Simulation summary

Calculations on the (10-10) surface of ZrFe6Ge6 (P6/mmm) (ending in 2 Ge over 4 Fe and, on the other side, ending in ZrFe2Ge2 over 2 Ge) with r2SCAN meta-GGA yield an average surface energy of 1.49 J m⁻² and a mean surface stress (fxx + fyy)/2 (tension positive) of 1.4 N/m.
Calculations on Fe and Mo on each other's sites in Mo2FeB2 (P4/mbm) (charge: 0) with r2SCAN meta-GGA yield a defect formation energy E_form of a closely spaced antisite pair of 1.57 eV.
With r2SCAN with HSE06 band edges, we obtain for a missing silicon atom in kesterite Ag2ZnSiSe4 (remark: further charges may be stable) a double donor level (+1/+2) above Ev of 0.56 eV, a double donor level (+1/+2) below Ec of 1.41 eV, a donor level (0/+1) above Ev of 0.63 eV, a donor level (0/+1) below Ec of 1.34 eV, an acceptor level (−1/0) above Ev of 1.21 eV and an acceptor level (−1/0) below Ec of 0.76 eV.
Calculations on the copper interstitial in alpha-quartz silica (P3221) with r2SCAN with HSE06 band edges yield a double donor level (+1/+2) above Ev of 1.34 eV, a double donor level (+1/+2) below Ec of 6.44 eV, a transition level (−1/+1) above Ev of 6.06 eV and a transition level (−1/+1) below Ec of 1.72 eV.